Simulation summary

PH<sub>2</sub>* on tetragonal MoSi<sub>2</sub>(110) (Mo/Si termination) | rev-vdW-DF2 | shortest interfacial P–Si bond, adsorbate P to surface Si 2.27 Å | shortest interfacial P–Mo bond, adsorbate P to surface Mo 2.46 Å | d_P–H of the adsorbed species 1.43 Å